Computed values

compound & space group & system & theory & hole mass by G0W0, in the lightest direction [mₑ] & hole mass by G0W0, in the heaviest direction [mₑ] & density-of-states mass of the holes by G0W0 [mₑ] & assured density-of-states mass of the holes by G0W0 [mₑ] & complexity factor of the holes by G0W0 & assured complexity factor of the holes by G0W0 \\
\hline
Rb$_{3}$BO$_{3}$ (rubidium orthoborate) & R$\bar{3}$c & start: r²SCAN, carriers: both & G0W0 from r²SCAN & 4.35 & 24.98 & 7.92 & 7.92 & 1.5 & 1.5 \\